Calculated properties

Task: estimate the r²SCAN result for Ru at an interstitial site (Ru_i) in magnesium aluminium oxide spinel.
Answer: r_min(Ru–O), charge state q = +5 1.90 Å, r_min(Ru–O), charge state q = +3 2.01 Å, r_min(Ru–O), charge state q = +2 2.06 Å, r_min(Ru–O), charge state q = +1 2.07 Å, r_min(Ru–O), charge state q = -1 2.07 Å and r_min(Ru–O), charge state q = -2 2.08 Å

Q: What does HSE give for Ba-site Ru (Ru_Ba) in rhombohedral barium metatitanate?
A: The r_min(Ru–O), charge state q = +4 is 1.59 Å, the Δr(Ru) from the lattice site, q = +4 is 1.09 Å, the r_min(Ru–O), charge state q = +2 is 1.88 Å, the Δr(Ru) from the lattice site, q = +2 is 1.01 Å, the r_min(Ru–O), charge state q = +1 is 1.88 Å and the Δr(Ru) from the lattice site, q = +1 is 1.00 Å.

Q: What does r²SCAN give for Zr-site Ru (Ru_Zr) in lead zirconate titanate 50/50 (Pb2ZrTiO6) (space group #160)?
A: The r_min(Ru–O), charge state q = +4 is 1.82 Å, the Δr(Ru) from the lattice site, q = +4 is 0.20 Å, the r_min(Ru–O), charge state q = +3 is 1.82 Å, the Δr(Ru) from the lattice site, q = +3 is 0.17 Å, the r_min(Ru–O), charge state q = +2 is 1.84 Å and the Δr(Ru) from the lattice site, q = +2 is 0.15 Å.